Calculated properties

Crystal, Space group, System, Functional, Remark, Result
CoHfSi, No. 62, ε_biax = -1% in the (010) plane, r2SCAN, -, average DOS within approximately ±0.4 eV of the Fermi level 0.646 states/eV per atom; E_strain 3.202 meV/atom; avg. in-plane stress (+ = tension) -3.538 GPa
GaBiAg₂Se₄, No. 1, ordered variant in P1, WC, -, average DOS within approximately ±0.4 eV of the Fermi level 0.198 states/eV per atom
Y₃PS₂, No. 15, -, vdW-DF2, -, average DOS within approximately ±0.4 eV of the Fermi level 0.382 states/eV per atom
MnAgCu2, R-3m, at 10 GPa, r2SCAN, -, average DOS within approximately ±0.4 eV of the Fermi level 0.318 states/eV per atom; maximum atom-resolved spin moment 3.997 Bohr magnetons
Sn₄AgAu, No. 227, -, PBEsol, -, average DOS within approximately ±0.4 eV of the Fermi level 0.469 states/eV per atom; relative energy vs. P4/mmm ordering -0.061 meV/atom
C₁₄H₈AgP₆O₂, No. 2, at p = 3 GPa, HSE06+D3(BJ), -, average DOS within approximately ±0.4 eV of the Fermi level 0.080 states/eV per atom
Pd20AgAu3, I4/mmm, +2.4% uniaxial strain along [110], HSE06, doubtful: the differences between the cells may be largely numerical noise or rounding, average DOS within approximately ±0.4 eV of the Fermi level 0.986 states/eV per atom
Ti₃Zr₃C₂N₄, No. 25, under uniaxial strain of -1.2% in the [010] direction, PBEsol, -, average DOS within approximately ±0.4 eV of the Fermi level 0.324 states/eV per atom; E_strain 2.650 meV/atom; tension-positive uniaxial stress -6.553 GPa
Zn₁₁Mn₃, No. 71, ε_biax = -1% in the (001) plane, optPBE-vdW, -, average DOS within approximately ±0.4 eV of the Fermi level 0.515 states/eV per atom; spin polarisation of the electronic states near the Fermi level -27.76 %; maximum atom-resolved spin moment 3.139 Bohr magnetons
Cu₂Ni₈Fe, No. 12, -, PBEsol, -, average DOS within approximately ±0.4 eV of the Fermi level 1.148 states/eV per atom; spin polarisation of the electronic states near the Fermi level -48.87 %; maximum atom-resolved spin moment 2.730 Bohr magnetons
GaAl₃Ni₄Mn₄Nb₄, No. 215, -, HSE06, -, average DOS within approximately ±0.4 eV of the Fermi level 0.531 states/eV per atom
Ti7CoCu8, Pmm2, -1.5% uniaxial strain along [001], WC, -, average DOS within approximately ±0.4 eV of the Fermi level 0.696 states/eV per atom